Computed values

r²SCAN run on SiMo₄Ge₇ (space group Pm) finished: shortest Mo–neighbor distance in the first coordination shell = 2.544 Å, maximum first-shell Mo–neighbour separation r_max = 2.879 Å
rev-vdW-DF2 run on CrMoO₆ (space group P2₁/m) finished: shortest Mo–neighbor distance in the first coordination shell = 1.685 Å, maximum first-shell Mo–neighbour separation r_max = 1.920 Å
PBE+D3(BJ) run on MoSeS (space group C2/m) finished: shortest Mo–neighbor distance in the first coordination shell = 2.394 Å, maximum first-shell Mo–neighbour separation r_max = 2.532 Å
PBE+D3(BJ) run on WMoSe4 (space group P21/m) finished: shortest Mo–neighbor distance in the first coordination shell = 2.507 Å, maximum first-shell Mo–neighbour separation r_max = 2.798 Å